DFT results

We ran r²SCAN on a (0001) slab of Ti8C5 (R-3m) (terminated by 4 Ti, with 4 C beneath and, on the other side, C-terminated, with 4 Ti beneath) and found that its mean E_surf is 2.59 J/m2 and its mean direction-averaged surface stress (tensile positive) is 0.2 N/m.

We ran r²SCAN on a (210) slab of Ru4Y3Ge13 (Pm-3n) (terminated by Ge (out of 3 Ge), with Ge and 4 Ge beneath and, on the other side, terminated by 2 Ge, with 2 Ge (out of 3 Ge) and Ge beneath) and found that its mean E_surf is 1.12 J/m2 and its mean direction-averaged surface stress (tensile positive) is 0.6 N/m.

We ran r²SCAN on the (210) surface of Mg2TiRh5B2 (P4/mbm) (ending in Mg over Mg and TiRh3 and, on the other side, ending in Rh2B2 over Rh) and found that its mean E_surf is 2.18 J/m2 and its mean direction-averaged surface stress (tensile positive) is 1.1 N/m.

We ran r²SCAN on a (110) slab of Al16Pd7Sc6 (Fm-3m) (terminated by a half-occupied layer of Al, with 2 Sc beneath and, on the other side, terminated by a half-occupied layer of Al, with Sc2Pd3Al8 beneath) and found that its mean E_surf is 1.50 J/m2 and its mean direction-averaged surface stress (tensile positive) is 1.8 N/m.

We ran r2SCAN+rVV10 on the (100) surface of C4H3KN2O4 (C2/c) (ending in OH over O and, on the other side, ending in 4 N over OH) and found that its mean E_surf is 0.098 J/m2, its energy of occupied surface states above the valence band maximum is 1.20 eV, its unoccupied surface-state depth (Ec − Ess) is 0.57 eV and its mean direction-averaged surface stress (tensile positive) is 0.1 N/m.

When a (110) slab of Rh3TmC (Pm-3m) (TmRhC-terminated, with 2 Rh beneath and, on the other side, terminated by 2 Rh, with TmRhC beneath) is calculated with r²SCAN, the mean E_surf is 2.31 J/m2 and the mean direction-averaged surface stress (tensile positive) is 2.9 N/m.

When a (10-10) slab of PdNb9As7 (P-6) (Nb-terminated, with Pd and NbAs beneath and, on the other side, As-terminated, with NbAs beneath) is calculated with r²SCAN, the mean E_surf is 1.74 J/m2 and the mean direction-averaged surface stress (tensile positive) is 0.1 N/m.

We ran r²SCAN on the (001) surface of Ca3PdAg2 (P4/mmm) (ending in Ca over Pd and, on the other side, ending in Ag over Ca and Ag) and found that its mean E_surf is 0.79 J/m2 and its mean direction-averaged surface stress (tensile positive) is 0.3 N/m.